Within RPBE//rev-vdW-DF2, the loss of one Cl atom from adsorbed RuCl4 to the Ru(0001) surface, leaving RuCl3* and Cl*, at a CO precoverage of 7.9 per nm² (A = 1.02 nm²) (remark: the top lies below the separated reactants or products) is found to have an activation barrier from the adsorbed reactant of -0.18 eV, an energy of the transition state relative to the gas-phase reactant of -0.28 eV and an energy of the transition state less that on the clean surface, both relative to the gas of 3.34 eV.